Simulation summary

Crystal	Space group	Case	Method	Remark	Result
IGZO	P2/m	Li-Zn pair (Li_Zn–Zn_Ga), cations ordered, energetically most favourable configuration at each charge	DFT-HSE06	the supercell may bias an open shell's anisotropy; not checked against measurements	strain derivative of the defect formation energy, dE_f/dε, for biaxial tension in the (001) plane, q = -1, EF at the VBM -40 meV/%; first derivative of the defect formation energy with respect to tensile strain, [100] uniaxial stress, q = -1, Fermi level pinned at the top of the valence band -6 meV/%
m-zirconium dioxide	-	Cr substitutional on Zr (Cr_Zr), ground-state configuration in each charge state	DFT-HSE06	the supercell may bias an open shell's anisotropy; not checked against measurements	strain derivative of the defect formation energy, dE_f/dε, for biaxial tension in the (001) plane, q = -2, EF at the VBM -170 meV/%; first derivative of the defect formation energy with respect to tensile strain, [100] uniaxial stress, q = -2, Fermi level pinned at the top of the valence band -74 meV/%
monoclinic hafnia	P2_1/c	Si substitutional on Hf (Si_Hf), ground-state configuration in each charge state	DFT-r2SCAN	the supercell may bias an open shell's anisotropy; not checked against measurements	strain derivative of the defect formation energy, dE_f/dε, for biaxial tension in the (001) plane, q = +1, EF at the VBM 216 meV/%; first derivative of the defect formation energy with respect to tensile strain, [100] uniaxial stress, q = +1, Fermi level pinned at the top of the valence band 84 meV/%
corundum (aluminum oxide)	-	O-O pair (O_i–O_i), ground-state configuration in each charge state	DD-r2SCAN	the supercell may bias an open shell's anisotropy; not checked against measurements	strain derivative of the defect formation energy, dE_f/dε, for biaxial tension in the (001) plane, q = +1, EF at the VBM -503 meV/%; strain derivative of the defect formation energy for uniaxial stress along [100] (tensile strain positive), charge state +1, EF at the VBM, minimum over defect orientations -240 meV/%; formation energy change per unit tensile strain under [100] uniaxial stress, highest value over orientations, q = +1, EF at the valence band maximum -115 meV/%
alpha-quartz silicon dioxide	P3_221	B-C pair (B_Si–C_O), ground-state configuration in each charge state	DFT-r2SCAN	the supercell may bias an open shell's anisotropy; not checked against measurements	slope of the defect formation energy versus biaxial strain in the (001) plane (tensile positive) for charge state 0 132 meV/%; strain derivative of the defect formation energy for uniaxial stress along [100] (tensile strain positive), charge state 0, minimum over defect orientations 22 meV/%; maximum ∂E_form/∂ε over orientations, uniaxial tension along [100] with lateral relaxation, charge state 0 120 meV/%
beta-Si3N4	P63/m	Cr on Si's site, in its lowest form at each charge	DD-r2SCAN	the supercell may bias an open shell's anisotropy; not checked against measurements	slope of the defect formation energy versus biaxial strain in the (001) plane (tensile positive) for charge state 0 -95 meV/%; strain derivative of the defect formation energy for uniaxial stress along [100] (tensile strain positive), charge state 0, minimum over defect orientations -51 meV/%; maximum ∂E_form/∂ε over orientations, uniaxial tension along [100] with lateral relaxation, charge state 0 -12 meV/%
β-Ga2O3	C2/m	Pd on Ga's site, in its lowest form at each charge	DFT-HSE06	the supercell may bias an open shell's anisotropy; not checked against measurements	slope of the defect formation energy versus biaxial strain in the (001) plane (tensile positive) for charge state 0 -73 meV/%; strain derivative of the defect formation energy under uniaxial tension along [100], charge state 0 7 meV/%
ordered Hf0.5Zr0.5O2	Pc	F-W pair (F_O–W_Hf), atomically ordered alloy, global-minimum geometry for each charge state q	DFT-HSE06	the supercell may bias an open shell's anisotropy; not checked against measurements	strain derivative of the defect formation energy, dE_f/dε, for biaxial tension in the (001) plane, q = -1, EF at the VBM -48 meV/%; first derivative of the defect formation energy with respect to tensile strain, [100] uniaxial stress, q = -1, Fermi level pinned at the top of the valence band 5 meV/%